Relaxed structures from a DFT study of In on Zn's site at the Se core of the 30° Shockley partial in ZnSe (F-43m)

They can include metastable forms and reference structures, such as a clean host or a free molecule. Learned potentials proposed many of the starting structures, and made any amorphous part.

The defect in the dipole's cell (InSe288Zn287, charge +2, net moment 1 μB), relaxed in r2SCAN:
576
Lattice="21.4935 -19.6491 0.9503 20.2659 19.6491 -1.1305 0 0 16.0278" pbc="T T T"
Se 11.004 9.377 -0.521
Zn 27.236 10.231 -0.536
Se 27.227 12.662 -0.505
Se 15.695 6.117 -0.364
Zn 24.961 6.963 -0.416
Se 17.985 9.387 -0.375
Se 24.934 9.402 -0.439
Zn 13.329 10.19 -0.429
Zn 20.299 10.207 -0.378
Se 13.349 12.661 -0.431
Se 20.299 12.66 -0.36
Zn 15.679 13.467 -0.365
Zn 22.611 13.486 -0.397
Zn 22.735 3.684 -0.263
Se 22.668 6.128 -0.348
Zn 18.012 6.932 -0.338
Se 22.635 15.937 -0.329
Zn 18.058 16.764 -0.279
Se 20.447 2.854 -0.236
Se 25.245 -0.428 -0.067
Zn 13.664 0.372 -0.069
Zn 20.621 0.408 -0.083
Zn 27.49 0.46 -0.092
Zn 18.457 -2.865 0.073
Zn 25.426 -2.885 0.125
Se 30.201 -3.627 0.235
Zn 11.528 -2.884 0.245
Se 27.864 -6.95 0.26
Zn 30.184 -6.128 0.333
Zn 9.287 -6.222 0.502
Se 9.275 -3.804 0.542
Zn 32.552 -2.91 0.572
Se 37.219 -3.717 0.655
Zn 4.68 -2.876 0.74
Se 32.77 -0.415 0.847
Se 39.676 -0.423 0.792
Zn 37.4 0.423 0.846
Se 4.749 -0.419 0.881
Zn 2.485 0.433 0.957
Se 37.582 2.87 1.052
Zn 5.111 3.67 1.22
Zn 33.084 3.795 1.195
Se 33.069 6.211 1.26
Zn 30.741 0.668 1.4
Se 30.756 3.033 1.447
Zn 7.514 6.9 1.436
Zn 28.414 7.013 1.449
Se 9.91 2.763 1.512
Se 28.41 9.437 1.453
Zn 26.064 13.465 1.512
Zn 12.23 3.63 1.642
Se 12.189 6.096 1.563
Se 26.134 6.15 1.584
Zn 14.512 6.918 1.629
Se 14.498 9.382 1.582
Se 21.461 9.39 1.622
Zn 16.82 10.196 1.626
Zn 23.767 10.211 1.571
Se 16.83 12.656 1.639
Se 23.756 12.654 1.594
Zn 19.15 13.477 1.649
Se 16.965 2.857 1.74
Se 23.902 2.852 1.749
Zn 26.165 3.717 1.661
Se 19.19 6.124 1.671
Zn 21.496 6.943 1.653
Se 19.188 15.934 1.717
Zn 21.505 16.773 1.688
Zn 19.268 3.675 1.755
Se 14.874 -0.422 1.932
Se 21.784 -0.421 1.938
Se 28.708 -0.41 1.936
Zn 10.203 0.321 1.909
Zn 17.157 0.412 1.909
Zn 24.067 0.41 1.92
Se 24.25 -16.769 2.118
Zn 19.639 -15.938 2.131
Se 19.625 -3.68 2.088
Zn 14.99 -2.867 2.118
Zn 21.93 -2.873 2.083
Se 19.703 -13.488 2.204
Se 26.665 -13.518 2.247
Zn 22.025 -12.669 2.196
Se 22.042 -10.213 2.212
Zn 17.415 -9.387 2.239
Zn 24.365 -9.411 2.241
Se 17.381 -6.941 2.213
Se 24.354 -6.948 2.196
Zn 26.674 -6.153 2.248
Zn 19.691 -6.132 2.174
Se 12.707 -3.713 2.23
Se 26.637 -3.679 2.151
Zn 28.958 -2.896 2.195
Zn 15.123 -12.637 2.282
Se 29.021 -10.269 2.337
Se 15.101 -10.201 2.313
Zn 12.75 -6.152 2.308
Zn 31.337 -9.438 2.417
Se 31.35 -6.954 2.356
Zn 10.468 -9.44 2.452
Se 10.463 -7.017 2.476
Zn 33.685 -6.175 2.517
Se 33.729 -3.696 2.579
Zn 8.113 -2.998 2.554
Se 5.793 -3.748 2.713
Zn 36.081 -2.897 2.664
Se 8.107 -0.592 2.806
Se 36.233 -0.43 2.841
Zn 40.82 0.428 2.812
Se 1.334 -0.416 2.94
Zn 5.907 0.413 2.894
Zn 33.989 0.466 2.875
Zn 36.477 3.722 3.069
Se 6.297 2.837 3.222
Se 34.153 2.892 3.178
Zn 31.915 7.02 3.284
Se 29.595 6.231 3.442
Zn 8.685 3.563 3.466
Zn 29.558 3.823 3.467
Se 8.683 6.054 3.453
Zn 11.001 6.906 3.548
Se 11.007 9.383 3.485
Zn 27.235 10.232 3.468
Se 27.231 12.663 3.497
Se 15.704 6.126 3.642
Zn 24.96 6.964 3.591
Se 17.99 9.392 3.632
Se 24.934 9.403 3.567
Zn 13.332 10.193 3.578
Zn 20.304 10.21 3.628
Se 13.351 12.665 3.576
Se 20.303 12.662 3.646
Zn 15.681 13.47 3.644
Zn 22.615 13.488 3.606
Se 13.467 2.848 3.671
Se 27.338 2.887 3.671
Zn 15.777 3.673 3.725
Zn 22.733 3.684 3.743
Se 22.667 6.128 3.658
Zn 18.019 6.938 3.668
Se 22.639 15.938 3.673
Zn 18.063 16.766 3.733
Se 20.444 2.854 3.771
Se 11.471 -0.453 3.947
Se 18.314 -0.412 3.934
Se 25.249 -0.427 3.941
Zn 13.727 0.404 3.922
Zn 20.606 0.408 3.924
Zn 27.493 0.463 3.915
Se 20.769 -16.771 4.128
Zn 23.102 -15.94 4.123
Se 16.15 -3.679 4.131
Se 23.118 -3.684 4.101
Zn 18.45 -2.861 4.081
Zn 25.428 -2.885 4.132
Se 23.175 -13.487 4.197
Zn 18.566 -12.661 4.216
Zn 25.508 -12.692 4.246
Se 18.567 -10.212 4.238
Se 25.532 -10.227 4.249
Zn 20.884 -9.399 4.215
Se 20.861 -6.945 4.181
Zn 16.214 -6.126 4.217
Zn 23.175 -6.142 4.19
Se 30.201 -3.627 4.242
Zn 11.539 -2.891 4.227
Se 16.247 -13.484 4.274
Zn 13.94 -9.387 4.325
Zn 27.86 -9.431 4.325
Se 27.864 -6.952 4.265
Se 13.909 -6.948 4.313
Zn 30.183 -6.128 4.339
Se 11.629 -10.203 4.456
Zn 9.296 -6.241 4.49
Se 9.299 -3.828 4.504
Zn 32.551 -2.911 4.58
Se 37.223 -3.715 4.664
Zn 4.681 -2.866 4.731
Se 39.685 -0.422 4.816
Se 4.729 -0.413 4.869
Se 32.768 -0.415 4.856
Zn 2.475 0.44 4.949
Zn 37.407 0.421 4.861
Se 37.584 2.87 5.06
Zn 5.126 3.666 5.217
Zn 33.085 3.796 5.204
Se 33.07 6.212 5.269
Zn 30.742 0.67 5.409
Zn 7.516 6.907 5.433
Se 9.947 2.817 5.521
Se 30.757 3.035 5.456
Zn 28.416 7.026 5.457
Se 28.41 9.452 5.463
Zn 26.07 13.481 5.51
Zn 12.263 3.662 5.641
Se 12.203 6.121 5.569
Se 26.136 6.158 5.591
Zn 14.525 6.933 5.634
Se 14.506 9.394 5.59
Se 21.467 9.396 5.629
Zn 16.829 10.204 5.633
Zn 23.772 10.22 5.578
Se 16.84 12.664 5.646
Se 23.763 12.664 5.599
Se 16.966 2.861 5.748
Zn 26.166 3.723 5.669
Se 19.194 6.127 5.679
Zn 21.499 6.948 5.661
Zn 19.161 13.484 5.656
Se 19.206 15.94 5.725
Zn 21.527 16.778 5.695
Se 23.903 2.856 5.755
Zn 19.27 3.677 5.762
Se 21.784 -0.42 5.94
Se 28.709 -0.408 5.945
Zn 10.282 0.397 5.892
Zn 17.148 0.415 5.925
Zn 24.066 0.413 5.925
Se 8.089 -0.579 6.003
Se 14.858 -0.411 5.96
Se 24.257 -16.765 6.12
Zn 19.641 -15.939 6.14
Se 19.625 -3.679 6.092
Zn 14.984 -2.859 6.128
Zn 21.931 -2.871 6.09
Se 19.704 -13.489 6.213
Zn 22.026 -12.67 6.204
Se 22.044 -10.214 6.219
Zn 17.417 -9.387 6.245
Zn 24.365 -9.41 6.244
Se 17.383 -6.941 6.217
Se 24.356 -6.947 6.202
Zn 19.693 -6.131 6.179
Se 12.693 -3.692 6.243
Se 26.639 -3.678 6.157
Zn 28.96 -2.895 6.202
Se 26.668 -13.519 6.252
Zn 15.125 -12.637 6.289
Se 29.022 -10.263 6.341
Se 15.104 -10.201 6.316
Zn 26.675 -6.152 6.252
Zn 12.74 -6.136 6.318
Zn 31.338 -9.434 6.423
Se 31.351 -6.95 6.363
Zn 10.459 -9.396 6.475
Se 10.441 -6.964 6.513
Zn 33.686 -6.173 6.524
Zn 8.116 -2.942 6.473
Se 33.73 -3.695 6.586
Se 5.809 -3.731 6.703
Zn 36.082 -2.897 6.671
Se 36.233 -0.43 6.849
Zn 6.033 0.419 6.83
Zn 40.854 0.425 6.83
Zn 33.989 0.465 6.881
Se 1.379 -0.413 6.963
Zn 36.48 3.723 7.076
Se 6.326 2.844 7.223
Se 34.156 2.891 7.185
Zn 31.913 7.025 7.288
Se 29.594 6.236 7.448
Zn 8.697 3.599 7.457
Zn 29.558 3.827 7.474
Se 8.687 6.08 7.457
Se 11.011 9.393 7.493
Zn 27.242 10.258 7.476
Se 27.23 12.695 7.507
Se 15.707 6.129 7.65
Zn 11.009 6.918 7.553
Zn 24.964 6.976 7.598
Se 17.996 9.397 7.639
Se 24.942 9.417 7.575
Zn 13.336 10.2 7.584
Zn 20.31 10.217 7.635
Se 13.354 12.67 7.583
Zn 15.685 13.473 7.65
Zn 22.63 13.501 7.614
Se 13.466 2.858 7.683
Se 27.338 2.889 7.677
Zn 15.782 3.674 7.735
Se 22.672 6.135 7.666
Zn 18.023 6.942 7.676
Se 20.316 12.671 7.653
Se 22.674 15.954 7.681
Zn 18.068 16.766 7.736
Se 20.447 2.858 7.778
Zn 22.736 3.69 7.75
Se 18.325 -0.413 7.934
Se 25.246 -0.426 7.947
Zn 13.673 0.418 7.938
Zn 20.616 0.411 7.928
Zn 27.49 0.464 7.922
Se 11.382 -0.433 7.957
Se 20.778 -16.772 8.134
Zn 23.11 -15.944 8.126
Se 16.154 -3.681 8.132
Se 23.118 -3.684 8.107
Zn 18.454 -2.862 8.086
Zn 25.428 -2.884 8.139
Se 23.178 -13.489 8.204
Zn 18.567 -12.66 8.223
Zn 25.507 -12.684 8.244
Se 18.569 -10.211 8.245
Zn 20.885 -9.398 8.222
Se 20.862 -6.944 8.187
Zn 16.218 -6.128 8.22
Zn 23.176 -6.142 8.196
Se 30.201 -3.626 8.249
Zn 11.508 -2.879 8.231
Se 16.249 -13.483 8.281
Se 25.533 -10.221 8.253
Zn 13.945 -9.391 8.327
Zn 27.859 -9.423 8.327
Se 13.914 -6.953 8.307
Se 27.864 -6.946 8.271
Zn 30.184 -6.126 8.346
Se 11.63 -10.196 8.458
Zn 9.261 -6.106 8.509
Se 9.213 -3.655 8.537
Zn 32.551 -2.91 8.587
Se 37.228 -3.713 8.67
Zn 4.728 -2.865 8.738
Se 39.687 -0.422 8.816
Se 4.904 -0.406 8.854
Se 32.767 -0.414 8.862
Zn 2.6 0.424 8.944
Zn 37.409 0.423 8.865
Se 37.588 2.871 9.067
Zn 5.124 3.686 9.202
Zn 33.085 3.796 9.208
Se 33.071 6.213 9.271
Zn 30.74 0.671 9.414
Zn 7.51 6.932 9.43
Se 9.921 2.826 9.522
Se 30.757 3.036 9.46
Zn 28.417 7.03 9.463
Se 28.41 9.457 9.467
Zn 26.082 13.506 9.528
Zn 12.25 3.657 9.648
Se 12.2 6.117 9.577
Se 26.137 6.16 9.597
Zn 14.524 6.932 9.64
Se 14.506 9.393 9.596
Se 21.472 9.402 9.637
Zn 16.829 10.204 9.639
Zn 23.778 10.231 9.586
Se 23.775 12.678 9.61
Zn 26.167 3.725 9.675
Se 19.196 6.13 9.686
Zn 21.502 6.953 9.668
Se 16.841 12.664 9.652
Zn 19.163 13.486 9.661
Se 19.21 15.942 9.728
Zn 21.531 16.782 9.695
Se 16.969 2.861 9.757
Se 23.904 2.857 9.762
Zn 19.273 3.68 9.77
Se 14.869 -0.416 9.939
Se 21.784 -0.419 9.947
Zn 10.153 0.391 9.868
Zn 17.16 0.414 9.918
Zn 24.067 0.414 9.932
Se 28.708 -0.409 9.95
Se 24.275 -16.771 10.12
Zn 19.647 -15.94 10.146
Se 19.626 -3.679 10.099
Zn 14.985 -2.867 10.127
Zn 21.931 -2.871 10.096
Se 19.706 -13.489 10.219
Se 26.669 -13.503 10.25
Zn 22.029 -12.669 10.209
Se 22.045 -10.214 10.226
Se 17.383 -6.941 10.223
Se 24.356 -6.947 10.21
Zn 19.693 -6.13 10.186
Se 12.695 -3.715 10.219
Se 26.638 -3.678 10.165
Zn 28.959 -2.895 10.209
Zn 15.126 -12.636 10.295
Se 15.104 -10.2 10.323
Se 29.021 -10.246 10.347
Zn 17.418 -9.387 10.251
Zn 24.367 -9.41 10.251
Zn 12.746 -6.156 10.312
Zn 26.676 -6.152 10.261
Zn 31.341 -9.428 10.431
Se 31.353 -6.945 10.371
Zn 10.454 -9.38 10.464
Se 10.431 -6.942 10.488
Zn 33.688 -6.17 10.531
Se 33.731 -3.692 10.592
Zn 8.126 -2.842 10.623
Se 5.833 -3.7 10.734
Zn 36.084 -2.896 10.677
Zn 40.87 0.424 10.816
Se 1.401 -0.407 10.93
Se 36.233 -0.429 10.853
Zn 6.006 0.446 10.899
Zn 33.989 0.467 10.887
Se 8.233 -0.449 11.058
Zn 36.48 3.723 11.081
Se 6.277 2.884 11.229
Se 34.156 2.892 11.19
Zn 31.913 7.026 11.287
Zn 8.631 3.645 11.418
Zn 29.558 3.826 11.479
Se 8.676 6.108 11.458
Se 29.595 6.235 11.451
Se 11.01 9.391 11.501
Zn 27.238 10.248 11.484
Se 27.231 12.682 11.517
Zn 11.009 6.917 11.56
Zn 24.962 6.972 11.604
Se 17.991 9.394 11.646
Se 24.939 9.412 11.582
Zn 13.336 10.198 11.592
Zn 20.306 10.214 11.642
Se 13.354 12.668 11.589
Zn 22.621 13.495 11.622
Se 13.47 2.85 11.687
Se 27.338 2.889 11.683
Zn 15.787 3.678 11.743
Se 15.704 6.129 11.658
Se 22.67 6.132 11.673
Zn 18.021 6.941 11.683
Se 20.308 12.667 11.66
Zn 15.685 13.472 11.656
Se 22.649 15.947 11.69
Zn 18.069 16.767 11.739
Se 20.446 2.856 11.786
Zn 22.735 3.687 11.757
Se 11.565 -0.515 11.854
Se 18.317 -0.412 11.942
Zn 20.61 0.409 11.935
Zn 27.492 0.465 11.928
Se 25.248 -0.426 11.953
Zn 13.805 0.43 11.97
Se 20.784 -16.773 12.139
Zn 23.117 -15.947 12.128
Se 16.15 -3.682 12.134
Se 23.118 -3.684 12.114
Zn 18.451 -2.861 12.091
Zn 25.428 -2.885 12.146
Se 23.181 -13.491 12.208
Zn 18.568 -12.661 12.229
Zn 20.886 -9.399 12.228
Se 20.862 -6.945 12.194
Zn 16.215 -6.13 12.225
Zn 23.176 -6.143 12.204
Se 16.249 -13.484 12.287
Zn 25.51 -12.685 12.252
Se 18.569 -10.212 12.251
Se 25.533 -10.222 12.262
Zn 13.943 -9.389 12.333
Zn 27.86 -9.426 12.342
Se 13.91 -6.95 12.315
Se 27.864 -6.947 12.281
Se 30.201 -3.625 12.256
Zn 11.563 -2.963 12.254
Se 11.627 -10.195 12.447
Zn 30.184 -6.125 12.355
Zn 9.281 -6.175 12.53
Se 9.266 -3.74 12.587
Zn 32.552 -2.91 12.594
Se 37.228 -3.713 12.675
Zn 4.694 -2.862 12.751
Se 39.696 -0.42 12.808
Se 4.794 -0.405 12.866
Se 32.768 -0.415 12.869
Zn 37.415 0.422 12.865
Zn 2.519 0.434 12.963
Se 37.588 2.87 13.072
Zn 5.107 3.694 13.236
Zn 33.085 3.795 13.213
Se 33.07 6.211 13.272
Zn 30.74 0.67 13.42
Se 9.871 2.872 13.492
Se 30.757 3.035 13.467
Zn 7.51 6.913 13.46
Zn 28.415 7.021 13.469
Se 28.409 9.446 13.473
Zn 26.06 13.464 13.537
In 9.793 0.234 13.584
Se 12.185 6.091 13.584
Se 26.135 6.155 13.603
Se 14.498 9.382 13.603
Se 21.461 9.392 13.644
Zn 16.821 10.196 13.647
Zn 23.767 10.213 13.594
Se 23.753 12.656 13.617
Zn 12.275 3.627 13.669
Zn 26.166 3.72 13.681
Se 19.191 6.125 13.693
Zn 14.511 6.918 13.65
Zn 21.497 6.945 13.675
Se 16.833 12.657 13.659
Zn 19.154 13.48 13.668
Se 19.196 15.937 13.736
Zn 21.515 16.777 13.707
Se 16.967 2.858 13.765
Se 23.903 2.854 13.768
Zn 19.271 3.677 13.778
Zn 17.173 0.414 13.944
Zn 24.067 0.411 13.938
Se 14.89 -0.421 13.987
Se 21.784 -0.421 13.952
Se 28.708 -0.409 13.958
Se 24.256 -16.766 14.137
Zn 19.647 -15.941 14.15
Se 19.624 -3.68 14.103
Zn 14.997 -2.873 14.139
Zn 21.93 -2.872 14.102
Se 19.706 -13.49 14.225
Zn 22.029 -12.672 14.214
Se 22.044 -10.216 14.233
Se 17.381 -6.941 14.228
Se 24.355 -6.949 14.218
Zn 19.692 -6.131 14.192
Se 26.638 -3.679 14.172
Zn 28.96 -2.895 14.217
Se 26.663 -13.5 14.267
Zn 15.125 -12.637 14.3
Se 15.102 -10.201 14.327
Zn 17.416 -9.388 14.257
Zn 24.366 -9.412 14.26
Zn 12.752 -6.156 14.334
Zn 26.675 -6.153 14.27
Se 12.711 -3.715 14.27
Se 29.021 -10.259 14.361
Zn 31.338 -9.433 14.44
Se 31.351 -6.95 14.378
Zn 10.463 -9.417 14.472
Se 10.453 -6.988 14.502
Zn 33.686 -6.174 14.538
Se 33.73 -3.695 14.599
Zn 8.079 -2.97 14.619
Se 5.777 -3.749 14.737
Zn 36.082 -2.896 14.682
Zn 40.842 0.425 14.829
Se 36.234 -0.429 14.854
Zn 5.888 0.411 14.897
Zn 33.99 0.466 14.891
Se 1.364 -0.412 14.954
Zn 36.479 3.723 15.087
Se 8.036 -0.61 15.201
Se 6.271 2.841 15.24
Se 34.154 2.893 15.197
Zn 31.916 7.009 15.296
Zn 8.64 3.563 15.52
Zn 29.557 3.821 15.487
Se 8.677 6.051 15.476
Se 29.594 6.229 15.459
Zn 10.999 6.899 15.574
Se 13.453 2.828 15.702
Se 27.337 2.885 15.69
Zn 15.768 3.662 15.75
Se 11.4 -0.468 15.951
Se 18.333 -0.416 15.956
Se 20.773 -16.773 16.149
Zn 23.103 -15.943 16.143
Se 16.159 -3.685 16.149
Se 23.116 -3.685 16.121
Se 23.176 -13.488 16.219
Zn 18.566 -12.66 16.235
Zn 20.883 -9.399 16.235
Se 20.859 -6.945 16.201
Zn 16.22 -6.131 16.235
Zn 23.174 -6.144 16.211
Se 16.247 -13.483 16.294
Zn 25.506 -12.686 16.271
Se 18.566 -10.211 16.258
Se 25.532 -10.223 16.272
Zn 13.945 -9.396 16.343
Se 13.918 -6.958 16.329
Zn 27.86 -9.429 16.351
Se 11.634 -10.216 16.458
